Simulation summary

C₁₂H₁₀O₁₂Pb₃ (C2/c, #15) by hybrid DFT (HSE06) => theoretical Eg (1L) 5.33 eV
Pd(AsF₆)₂ (P1̄, #2) by hybrid DFT (HSE06) => theoretical Eg (1L) 4.29 eV
CaIBr (P21/m) by hybrid DFT (HSE06) => theoretical Eg (1L) 5.27 eV
SrSb₂F₁₂ (C2, #5) by hybrid DFT (HSE06) => theoretical Eg (1L) 7.56 eV